r²SCAN run on Zn3BeSe4 (I-42m, No. 121) finished: lowest Γ-point phonon frequency excluding acoustic modes (imaginary reported as negative) = 80.73 cm-1